{"compound": "U₃CdCs₂S₈", "space_group": "R3m", "method": "r²SCAN+rVV10", "enthalpy of formation [eV atom⁻¹]": -1.6}
{"compound": "Ca8Cu2Au", "space_group": "Cm", "method": "r2SCAN meta-GGA", "electronic DOS at the Fermi energy [per eV per atom]": 0.83}
{"compound": "Mn₂K₃O₈", "space_group": "C2/m", "method": "r²SCAN+U", "nearest-neighbour Mn–O distance [Å]": 1.61, "nearest-neighbour K–O distance [Å]": 2.71}
{"compound": "W₆PCl₁₇", "space_group": "C2", "method": "r²SCAN+U+rVV10", "conduction-band density-of-states effective mass [m_0]": 14, "conduction band effective density of states Nc at 300 K [cm^-3]": 1.4e+21, "gap to the next-higher conduction band in the same spin channel [eV]": 0.00, "hole effective mass [m_0]": 15, "density-of-states mass md* for holes [m_0]": 8.6, "effective valence band density of states (300 K) [cm^-3]": 6.3e+20}
{"compound": "BiAu₂Sr₂", "space_group": "P4/mbm", "method": "r²SCAN+rVV10", "N(EF) including spin-orbit coupling [per eV per atom]": 0.38}
{"compound": "C₁₆H₁₇NO₅S", "space_group": "P-1", "method": "r²SCAN + SOC", "hole-band spin splitting [meV]": 0.00, "k-linear spin-splitting coefficient of the valence band [eV Å]": 0.00, "spin splitting of the conduction band [meV]": 0.00, "conduction-band spin-splitting coefficient α [eV Å]": 0.00}
{"compound": "RbPbSnBr5", "space_group": "C2/c", "method": "r²SCAN+rVV10", "nearest-neighbour Sn–Br distance [Å]": 2.75, "nearest-neighbour Pb–Br distance [Å]": 2.99, "nearest-neighbour Rb–Br distance [Å]": 3.41}
{"compound": "Pd5Pt3", "space_group": "R-3m", "method": "r2SCAN meta-GGA", "shear modulus μ [GPa]": 62.4, "E [GPa]": 171, "Poisson's ratio σ": 0.37, "density [g/cm³]": 15.4, "bulk modulus B [GPa]": 214, "universal elastic anisotropy (AU)": 0.80}
{"compound": "antiferroelectric potassium cyanide", "method": "r²SCAN shifted to the HSE06 gap", "refractive index along the a axis at 589 nm": 1.42, "refractive index at 589 nm for light polarized along b": 1.42, "refractive index along the c axis at 589 nm": 1.60, "expt.": "KCN (cubic, Fm-3m): refractive index 1.41 (at 589 nm)"}
{"compound": "SrYbAsI", "space_group": "R3m", "method": "HSE06 hybrid DFT", "theoretical energy band gap [eV]": 1.4}
{"compound": "In₂Ir₁₂Si₇", "space_group": "P-6", "method": "r2SCAN meta-GGA", "average Bader charge of Ir [e]": -1.09, "average Bader charge of In [e]": 1.04, "average Bader charge of Si [e]": 1.56}
{"compound": "AuCu₂Sc", "space_group": "Pmmn", "method": "r2SCAN meta-GGA", "scandium 3d density of states at the Fermi energy per eV per scandium atom": 0.77, "copper 3d density of states at the Fermi energy per eV per copper atom": 0.081, "gold 5d density of states at the Fermi energy per eV per gold atom": 0.073}
{"compound": "SrIrPd2Ga4", "space_group": "R-3m", "method": "r2SCAN meta-GGA", "electronic DOS at the Fermi energy [per eV per atom]": 0.46}
{"compound": "AlIn₃Cl₆", "space_group": "Cmc2₁", "method": "r²SCAN+rVV10", "Bader volume averaged over In sites [Å3]": 31.8, "Bader volume averaged over Al sites [Å3]": 4.5, "Bader volume averaged over Cl sites [Å3]": 34.3}
{"compound": "IrNi₃La₂Ge₄", "space_group": "P-4m2", "method": "r2SCAN meta-GGA", "net spin moment [μB per atom]": 0.1}
{"compound": "RuCoYSi₂", "space_group": "I-4m2", "method": "r2SCAN meta-GGA", "V/N [Å3/atom]": 16}
{"compound": "Eu₂(C₄O₄)₂(C₂O₄)·4H₂O", "space_group": "P2₁/c", "method": "r²SCAN+rVV10", "n(Eu 5d) per atom summed over filled states": 1.1, "band center ε_5d − E_VBM of occupied Eu states [eV]": -5.04, "n(Eu 4f) per atom summed over filled states": 6.3, "band center ε_4f − E_VBM of occupied Eu states [eV]": -1.03, "n(H 1s) per atom summed over filled states": 0.4, "band center ε_1s − E_VBM of occupied H states [eV]": -7.78}
{"compound": "C₁₀H₈N₂O₅", "space_group": "Ima2", "method": "r²SCAN+rVV10 shifted to the HSE06 gap", "long-wavelength limit of the optical refractive index n∞": 1.83, "electronic part of the relative permittivity (εel)": 3.34, "refractive index at 589 nm": 1.91, "long-wavelength birefringence": 0.504, "birefringence at 589 nm": 0.606, "direct absorption onset at α = 1 μm⁻¹ [eV]": 2.71}
{"compound": "IrPd₂Se₆", "space_group": "C2/m", "method": "r²SCAN+rVV10", "imaginary dielectric function ε2 (interband only) at 0.5 eV": 37, "imaginary dielectric function ε2 (interband only) at 0.75 eV": 39, "imaginary dielectric function ε2 (interband only) at 1 eV": 44, "imaginary dielectric function ε2 (interband only) at 1.25 eV": 37, "imaginary dielectric function ε2 (interband only) at 1.5 eV": 28, "imaginary dielectric function ε2 (interband only) at 2 eV": 21}
{"compound": "MgRaF₄", "space_group": "Cmc2₁", "method": "r²SCAN shifted to the HSE06 gap", "direct absorption onset at α = 1 μm⁻¹ [eV]": 8.92, "theoretical onset energy in excess of the band gap Eg [eV]": 0.09, "direct absorption onset at α = 10 μm⁻¹ [eV]": 9.72, "optical absorption coefficient for vertical transitions at a wavelength of 589 nm [per μm]": 0.00, "ideal solar cell efficiency η (thickness L = 0.5 μm, direct absorption) [%]": 0.0}
{"compound": "AlBiO₃", "space_group": "P4mm", "method": "r2SCAN meta-GGA", "average Bader charge of Bi [e]": 1.96, "average Bader charge of Al [e]": 2.58, "average Bader charge of O [e]": -1.51}
{"compound": "V₆O₇F₅", "space_group": "Pm", "method": "r²SCAN+U", "net spin moment [μB per atom]": 0.6}
{"compound": "K2Ce2CoO6", "space_group": "C2/m", "method": "r²SCAN+U", "magnetic polarization J [T]": 0.18}
{"compound": "Pd₈ScSb₂", "space_group": "Immm", "method": "r2SCAN meta-GGA", "enthalpy of formation [eV atom⁻¹]": -0.6}
{"compound": "Ca2(SO4)(OH)2", "space_group": "C2/c", "method": "r2SCAN meta-GGA", "n(H 1s) per atom summed over filled states": 0.3, "band center ε_1s − E_VBM of occupied H states [eV]": -4.21, "n(S 3p) per atom summed over filled states": 1.2, "band center ε_3p − E_VBM of occupied S states [eV]": -6.09, "n(O 2p) per atom summed over filled states": 5.1, "band center ε_2p − E_VBM of occupied O states [eV]": -2.21}
{"compound": "Ti3O", "space_group": "P-31c", "method": "r2SCAN meta-GGA", "reflectivity (450 nm) [%]": 54, "reflectivity (550 nm) [%]": 54, "reflectivity (633 nm) [%]": 56, "reflectivity (650 nm) [%]": 57}
{"compound": "BiMn₃B₄O₁₂", "space_group": "C2", "method": "HSE06 hybrid DFT", "theoretical energy band gap [eV]": 2.9}
{"compound": "CoMnIO6", "space_group": "P-31c", "method": "r²SCAN+U", "in-plane (ab) hole effective mass [m_0]": 13, "hole mass parallel to the c-axis [m_0]": 23}
{"compound": "NaSr₃Be₃B₃O₉F₄", "space_group": "R3m", "method": "r2SCAN meta-GGA", "∂Eg/∂p [meV/GPa]": 73.2, "theoretical hydrostatic deformation potential of the gap (dE_g/dlnV) [eV]": -6.04, "theoretical V(∂Eg^dir/∂V) [eV]": -6.46, "bulk modulus B [GPa]": 82.5}
{"compound": "C8H12Br2O", "space_group": "P-1", "method": "HSE06 hybrid DFT", "theoretical min. direct gap [eV]": 5.90, "theoretical Eg (with SOC) [eV]": 5.86}
{"compound": "GdScGeH", "space_group": "I4/mmm", "system": "155Gd Mössbauer spectrum", "method": "r2SCAN meta-GGA", "Gd isomer shift relative to the SmPd₃ source [mm/s]": 0.57}
{"compound": "Ni₃CoZr₂Si₄", "space_group": "P-4m2", "method": "r2SCAN meta-GGA", "n(Zr 4d) per atom summed over filled states": 3.2, "centroid of the occupied Zr 4d PDOS (EF = 0) [eV]": -2.66, "n(Co 3d) per atom summed over filled states": 7.9, "centroid of the occupied Co 3d PDOS (EF = 0) [eV]": -2.27, "n(Ni 3d) per atom summed over filled states": 8.9, "centroid of the occupied Ni 3d PDOS (EF = 0) [eV]": -2.90}